r²SCAN0 run on P2Se5 (phosphorus pentaselenide) [P2_1/c] finished: lattice constant a = 7.069 Å, lattice constant b = 21.341 Å, lattice constant c = 6.046 Å, cell angle β = 114.46 degrees
revPBE run on CeCu2Si2 (cerium copper silicide) [I4/mmm] finished: elastic constant C33 = 179 GPa, elastic constant C44 = 89.0 GPa, elastic constant C66 = 63.3 GPa